r2SCAN meta-GGA gives monoclinic intermetallic Ba₄SrAg in P2₁/m, #11 a 5p-projected electron count per Ba site in the occupied bands of 6.0, a barycentre of the filled part of the Ba 5p band referenced to the Fermi energy of -14.61 eV, a 4d-projected electron count per Ag site in the occupied bands of 9.9 and a barycentre of the filled part of the Ag 4d band referenced to the Fermi energy of -4.86 eV.
r2SCAN+U gives monoclinic zinc manganese chromium fluoride ZnMnCr₂F₈ in C2/m, #12 a 2p-projected electron count per F site in the occupied bands of 5.7 and a F 2p-band center vs. VBM (occupied states) of -6.32 eV.
r2SCAN meta-GGA gives tetragonal RhNiLaSbP in P4/nmm, #129 a 3p-projected electron count per P site in the occupied bands of 3.5 and a barycentre of the filled part of the P 3p band referenced to the Fermi energy of -4.17 eV.
r2SCAN+rVV10 predicts that orthorhombic barium tin oxide Ba₃SnO in Imma, #74 has a 2p-projected electron count per O site in the occupied bands of 5.3 and a barycentre of the filled part of the O 2p band referenced to the Fermi energy of -3.87 eV.
r2SCAN meta-GGA gives hexagonal barium rhodium boride BaRh₄B in P6/mmm, #191 a 5p-projected electron count per Ba site in the occupied bands of 5.9, a barycentre of the filled part of the Ba 5p band referenced to the Fermi energy of -12.75 eV, a 4d-projected electron count per Rh site in the occupied bands of 8.3, a barycentre of the filled part of the Rh 4d band referenced to the Fermi energy of -2.39 eV, a 2p-projected electron count per B site in the occupied bands of 2.3 and a barycentre of the filled part of the B 2p band referenced to the Fermi energy of -4.25 eV.
r2SCAN+rVV10 predicts that C15H13NO5S in P-1 has a 2p-projected electron count per C site in the occupied bands of 2.8, a C 2p-band center vs. VBM (occupied states) of -5.04 eV, a 1s-projected electron count per H site in the occupied bands of 0.7, a H 1s-band center vs. VBM (occupied states) of -5.78 eV, a 2p-projected electron count per O site in the occupied bands of 4.4 and an O 2p-band center vs. VBM (occupied states) of -3.74 eV.
r2SCAN+rVV10 gives triclinic C₁₀H₆F₄I₂N₂S in P1̄, #2 a 2p-projected electron count per C site in the occupied bands of 2.5, a C 2p-band center vs. VBM (occupied states) of -6.12 eV, a 1s-projected electron count per H site in the occupied bands of 0.6, a H 1s-band center vs. VBM (occupied states) of -6.86 eV, a 2p-projected electron count per N site in the occupied bands of 3.3 and a N 2p-band center vs. VBM (occupied states) of -6.66 eV.
r2SCAN meta-GGA gives orthorhombic intermetallic LaRhPtAl₅ in Imm2, #44 a 5d-projected electron count per La site in the occupied bands of 2.1, a barycentre of the filled part of the La 5d band referenced to the Fermi energy of -2.37 eV, a 4f-projected electron count per La site in the occupied bands of 0.2, a barycentre of the filled part of the La 4f band referenced to the Fermi energy of -1.56 eV, a 4d-projected electron count per Rh site in the occupied bands of 8.5 and a barycentre of the filled part of the Rh 4d band referenced to the Fermi energy of -3.09 eV.
r2SCAN meta-GGA gives trigonal TlNbAs₂O₈ in P3̄m1, #164 a 6s-projected electron count per Tl site in the occupied bands of 2.0, a Tl 6s-band center vs. VBM (occupied states) of -2.08 eV, a 6p-projected electron count per Tl site in the occupied bands of 0.4, a Tl 6p-band center vs. VBM (occupied states) of -2.05 eV, a 4d-projected electron count per Nb site in the occupied bands of 2.5 and a Nb 4d-band center vs. VBM (occupied states) of -4.63 eV.
r2SCAN meta-GGA predicts that half-Heusler SnPtHf has a 5p-projected electron count per Sn site in the occupied bands of 3.0 and a Sn 5p-band center vs. VBM (occupied states) of -2.97 eV.
r2SCAN+rVV10 gives orthorhombic Au₂BaAsSe₄ in I222, #23 a 5p-projected electron count per Ba site in the occupied bands of 6.0, a barycentre of the filled part of the Ba 5p band referenced to the Fermi energy of -13.56 eV, a 5d-projected electron count per Au site in the occupied bands of 9.6, a barycentre of the filled part of the Au 5d band referenced to the Fermi energy of -3.80 eV, a 4s-projected electron count per As site in the occupied bands of 1.8 and a barycentre of the filled part of the As 4s band referenced to the Fermi energy of -11.63 eV.
r2SCAN meta-GGA predicts that tetragonal intermetallic Ti₅TaSn₂ in I4/mmm, #139 has a 3d-projected electron count per Ti site in the occupied bands of 2.9, a barycentre of the filled part of the Ti 3d band referenced to the Fermi energy of -1.26 eV, a 5d-projected electron count per Ta site in the occupied bands of 4.2, a barycentre of the filled part of the Ta 5d band referenced to the Fermi energy of -1.36 eV, a 5s-projected electron count per Sn site in the occupied bands of 1.4 and a barycentre of the filled part of the Sn 5s band referenced to the Fermi energy of -8.08 eV.